Simulation summary

Within PBEsol, Mn4Co2SiGe (space group P-4m2) is found to have a magnetization M of 0.75 μB per atom. cubic Al$_{4}$Co$_{7}$RuTa$_{4}$ (space group P$\bar{4}$3m, cubic) was studied in HSE06, where its magnetization M equals 0.44 μB per atom. A (100)-oriented surface of tetragonal CoIr$_{2}$Ru (space group I4/mmm, tetragonal) (7.5 Å thick) was studied in vdW-DF2 (remark: doubtful: the cells may be in different spin or electronic states, so their differences needn't come from the stated change), where its magnetization M equals 0.13 μB per atom. Within r²SCAN, the (001) surface of DySe (space group Fm-3m) (11.5 Å film) is found to have a magnetization M of 2.20 μB per atom. Within HISS, a (100)-oriented surface of orthorhombic AgRb$_{2}$Se$_{4}$V (space group Fddd, orthorhombic) (7.4 Å thick) is found to have a magnetization M of 0.10 μB per atom. A (110)-oriented surface of tetragonal Co$_{4}$Ir$_{5}$ (space group I4/mmm, tetragonal) (11.0 Å thick) was studied in r²SCAN (remark: not the ground state), where its magnetization M equals 1.12 μB per atom. Within PBEsol, a (101)-oriented surface of tetragonal Ga$_{2}$TiZr$_{2}$ (space group P4/mbm, tetragonal) (11.6 Å thick) is found to have a magnetization M of 0.07 μB per atom. Within HSE06, a (100) thin film of Al$_{8}$Mo$_{2}$Nb (~14 Å thick, indexed on the ordered crystal's axes, outermost Al replaced by Co) is found to have a magnetization M of 0.09 μB per atom.